DFT results

- (001)-oriented ordered SrHf0.5Zr0.5O3 surface (space group P21/c, monoclinic), thickness t = 11.7 Å: r2SCAN+rVV10 electron affinity χ 1.91 eV